DFT results

## Sn_Ga+F near the a-SiO2/a-InGaZnO4 interface (model 2), 2.5 Å from interface 1 on the amorphous InGaZnO4 side
HISS results
remark: one site in one model; includes a wider rearrangement of the stack; its depth differs with its charge; not checked against measurements
binding energy (positive if bound) relative to a free F atom (Fermi level at the VBM of amorphous InGaZnO4): 2.61 eV